{"compound": "As1 B1 Ga1 P1", "space_group": "P3m1", "system": "neutral Ga interstitial (Ga(i)), 36-atom cell, from the pure elements", "method": "PET-OMat-S (machine-learned potential)", "formation energy [eV]": 2.11}
{"compound": "Cd1 Se2 Zn1", "space_group": "R3m", "system": "(11-20) slab, 8.3 Å film", "method": "PBEsol", "electron affinity [eV]": 4.16}
{"compound": "indium(III) antimonide", "system": "(110)-oriented film, about 9 Å thick, with Bi for the outermost Sb", "method": "PBE", "electron affinity [eV]": 3.65}
{"compound": "Co2Cu3", "space_group": "Immm", "system": "(001) surface, 18.4 Å film", "method": "PBEsol", "mean distance to the nearest neighbour [Å]": 2.411, "distance between the film's outermost nuclei [Å]": 17.07, "shortest distance between two atoms [Å]": 2.337}
{"compound": "Cd1 Pb3 Rh2", "space_group": "Fmm2", "method": "PBE", "lattice constant a [Å]": 5.864, "lattice constant b [Å]": 9.588, "lattice constant c [Å]": 9.390, "density [g/cm³]": 11.82, "mean distance to the nearest neighbour [Å]": 2.875, "shortest distance between two atoms [Å]": 2.860}
{"compound": "Sr2ZrTiO6", "space_group": "I4/m", "system": "Y substituting for Zr, 1 in 4", "method": "PBEsol", "lattice constant a [Å]": 5.682, "lattice constant c [Å]": 8.054, "mean distance from the doped site to its 6 nearest neighbours [Å]": 2.188, "change in volume per atom [%]": 1.892}
{"compound": "bismuth(III) telluride", "space_group": "R-3m", "system": "two-dimensional crystal, 1 layer", "method": "PBE+D3(BJ)", "mean electron effective mass [electron masses]": 0.09}
{"compound": "B1 lead(II) sulfide", "system": "Se-for-S substitution (Se(S)), 1 in 16", "observed": "undoped PbS (Fm-3m): band gap 0.41 eV (direct)", "method": "HSE06@PBE", "computed widest gap near the Fermi level [eV]": 0.883, "computed gap between filled and empty levels [eV]": 0.883}
{"compound": "B1 hafnium mononitride", "system": "(001) slab, 4.5 Å film", "observed": "HfN (Fm-3m): work function 3.7 eV", "method": "rev-vdW-DF2", "work function [eV]": 3.22}
{"compound": "Cd4 Mg1 S1 Te4", "space_group": "Cm", "method": "HSE06@PBE", "computed widest gap near the Fermi level [eV]": 1.565, "computed gap between filled and empty levels [eV]": 1.565}
{"compound": "CuAu-ordered InGaSb2", "system": "neutral In monovacancy (V(In)), 32-atom cell", "method": "PBE", "mean outward shift of the defect site's first shell of neighbours [Å]": -0.460, "largest shift of a host atom [Å]": 0.465}
{"compound": "wurtzite aluminum arsenide", "space_group": "P63mc", "system": "neutral Al monovacancy (V(Al)), 72-atom cell", "method": "HSEsol", "remark": "doubtful", "net spin moment of the cell [μB]": 3}
{"compound": "Ge1 Si2", "space_group": "C2/m", "system": "(100) slab, 5.9 Å film, hydrogen-capped", "method": "PBE", "electron affinity [eV]": 3.36}
{"compound": "HfPtSi", "space_group": "Pnma", "system": "neutral Pt vacancy, 24-atom cell, from the pure elements", "method": "PBE", "formation energy [eV]": 2.92}
{"compound": "In2AsP", "space_group": "Cm", "method": "PBE", "energy of mixing from InP and InAs in the P63mc structure [meV/atom]": 6.627}
{"compound": "Ta2TiVC4", "space_group": "C2/m", "method": "PBEsol", "lattice constant a [Å]": 10.12, "lattice constant b [Å]": 3.077, "lattice constant c [Å]": 5.328, "density [g/cm³]": 10.34, "mean distance to the nearest neighbour [Å]": 2.150, "β of the conventional cell [°]": 100.1}